Computed values

Q: What does ωB97X-D3(BJ) give for the gas-phase protolysis Cu(Me-amd) + HI → CuI + HMe-amd (HMe-amd: N,N'-dimethylacetamidine, Me-amd: N,N'-dimethylacetamidinate)?
A: The Cu-N distance (reacting bond in the first reactant) is 2.03 Å, the Cu-N Mayer bond order (reacting bond in the first reactant) is 0.94, the Hirshfeld charge on the Cu in the first reactant is 0.38 e, the H-I distance (reacting bond in the second reactant) is 1.61 Å and the H-I Mayer bond order (reacting bond in the second reactant) is 0.99.

Q: What does ωB97X-D3(BJ) give for the product complex of the gas-phase protolysis Cu(iPr-amd) + HCOOH → Cu(HCOO) + HiPr-amd (singlet; HiPr-amd: N,N'-diisopropylacetamidine, iPr-amd: N,N'-diisopropylacetamidinate)?
A: The Cu-N distance (bond that the reaction breaks) is 1.90 Å, the Cu-N Mayer bond order (bond that the reaction breaks) is 0.65, the H-O distance (bond that the reaction breaks) is 1.94 Å, the H-O Mayer bond order (bond that the reaction breaks) is 0.11, the Cu-O distance (bond that the reaction forms) is 1.89 Å and the Cu-O Mayer bond order (bond that the reaction forms) is 0.71.

Q: What does ωB97X-D3(BJ) give for the transition state of the gas-phase silylation Cu(iPr-amd) + SiH4 → Cu(SiH3) + HiPr-amd (singlet path; HiPr-amd: N,N'-diisopropylacetamidine, iPr-amd: N,N'-diisopropylacetamidinate)?
A: The Cu-N distance (breaking bond) is 1.89 Å, the Cu-N Mayer bond order (breaking bond) is 0.70, the H-Si distance (breaking bond) is 1.74 Å, the H-Si Mayer bond order (breaking bond) is 0.66, the Cu-Si distance (forming bond) is 2.33 Å and the Cu-Si Mayer bond order (forming bond) is 0.56.

Q: What does ωB97X-D3(BJ) give for an intermediate of the gas-phase ligand exchange Cu(iPr-amd) + AlH(CH3)2 → CuH + Al(iPr-amd)(CH3)2 (singlet, with both the old and the new bonds; iPr-amd: N,N'-diisopropylacetamidinate)?
A: The Cu-N distance (bond that the reaction breaks) is 1.91 Å, the Cu-N Mayer bond order (bond that the reaction breaks) is 0.56, the Al-H distance (bond that the reaction breaks) is 1.91 Å, the Al-H Mayer bond order (bond that the reaction breaks) is 0.32, the Cu-H distance (bond that the reaction forms) is 1.55 Å and the Cu-H Mayer bond order (bond that the reaction forms) is 0.62.